Computed values

At the r2SCAN+rVV10//rev-vdW-DF2 level, the reaction Ti(N(CH3)2)2Cl2* + Al(N(CH3)2)2* → Al(N(CH3)2)2Cl* + Ti(N(CH3)2)2Cl* on Al-terminated Al3Ti(110) (remark: this method puts whole depositions too far uphill) shows a reaction energy (each species adsorbed separately) of -0.22 eV.